Simulation summary

Formula, Symmetry, System, Functional, Remark, Result
the aqueous cleavage of the In-O bond of In(OH)2(H2O)-OIn(OH)2(H2O) (a cluster model of In2O3) by NH2OH (by its O), -, "3 further explicit waters, etchant at 1 mol/L, a path on which the metal first binds the new group", ωB97M-V/SMD//B3LYP-D4, "this method missed its lab check; the metal has fewer neighbors than in many solids, so may react far more easily than its film; the metal may hold too few waters; ωB97M-V's barriers on metals are below measured ones; forms with a further bridge, which can be much lower, were left out", "Δ‡G at 25 °C (greatest increase from the reactants or any preceding local minimum, counting those off the path) 49.3 kJ/mol; log10(k_Eyring/s⁻¹) per bond at 25 °C with 1 mol/L etchant 4.2"
aqueous equilibrium [La(H2O)9]³⁺ + C6H5O7³⁻ ⇌ [La(C6H5O7)(H2O)6] + 3 H2O, -, "ligand, in any protonation state: citrate", ωB97M-V/C-PCM//B3LYP-D4 with no outer waters, the same calculation in ωB97M-V/SMD missed its lab check, lg K for complex formation at 25 °C 32.6
a-Al₂O₃ with a surface OH coverage of 7.2 per nm², -, "reaction O-H* + MoCl5 → O-MoCl4* + HCl at a full inhibitor layer of (dimethylamino)trimethylsilane (bound by SiMe3(NMe2) + H* → SiC3H9* + C2H7N; 2.7 per nm²), 1.11 nm² cell", optB88-vdW//r2SCAN+rVV10, not checked against measurements; one patch of a glass that a learned potential made; the slab has a lower form, "TS energy relative to separated reactants 0.37 eV; barrier height measured from the adsorbed state 1.26 eV; change in transition-state energy due to the inhibitor (inhibited − uninhibited, most favorable site on each) 1.60 eV; ΔE, separated reactants → adsorbed products 0.05 eV; E(separated products) − E(separated reactants) -0.35 eV"
"C₂H₆ adsorbate on hydroxylated monoclinic HfO₂(1̄11) with surface densities of 2.3 nm⁻² terminal OH, 2.3 nm⁻² bridging OH and 2.3 nm⁻² H₂O", -, "coverage 0.76 per nm², intact", RPBE-D3//r2SCAN+rVV10, not checked against measurements, adsorption energy (negative if bound) -0.33 eV
gas-phase dissociation MoMeF5 → MoMeF4 + F, -, -, r2SCAN-D4//ωB97X-D3(BJ), not checked against measurements, bond dissociation energy at 0 K 3.64 eV
"hydroxylated monoclinic ZrO2(-111), with 4.5 bridging OH per nm²", -, "reaction O-H* + Hf(MeCp)2Me(OMe) → O-Hf(MeCp)2Me* + MeOH (Hf(MeCp)2Me(OMe) = methoxo(methyl)bis(methylcyclopentadienyl)hafnium), 1.33 nm² cell, gas at 10 Pa", transition-state theory on r2SCAN+rVV10, not checked against measurements, "Ea,des of the gaseous product at 250 °C (Arrhenius) 0.73 eV; log10(ν_des / s⁻¹) of the gaseous product at 250 °C 17.1; decadic logarithm of the rate constant for release of the gaseous product from the surface in s⁻¹ at 250 °C 10.1"
β-silicon nitride, -, "rhodium interstitial defect (Rhᵢ), net spin 0 μB at charge -1 and 1 μB at charge -2", DD-r2SCAN, one charge is never the lowest (negative U); such values missed their lab check, "spectral width of the emission at T = 0 K (h⁺ capture, initial q = -2) 0.53 eV"
Cu (copper), "Fm3̄m, No. 225", "under a constant hydrostatic pressure of 8 GPa, in tension along [111], other stresses relaxed, stress and strain counted from the hydrostatic state", r2SCAN, -, "ε_trans (⊥ load, ⊥ [11̄0]) at ε_axial = +1% -0.3 %; ε_trans (⊥ load, ⊥ [11̄0]) at ε_axial = +2.5% -0.6 %; ε_trans (⊥ load, ⊥ [11̄0]) at ε_axial = +5% -1.1 %; ε_trans (⊥ load, ⊥ [11̄0]) at ε_axial = +7.5% -1.6 %; ε_trans (⊥ load, ⊥ [11̄0]) at ε_axial = +10% -1.9 %"